Calculated properties

Within GGA-PBE, Hf2ZrTiO8 [P-42m] (remark: doubtful: the cell and its end members may not have kept one structure) is found to have a ΔH_mix relative to HfZrO4 (Pban) and HfTiO4 (Pban) of -7.548 meV atom⁻¹.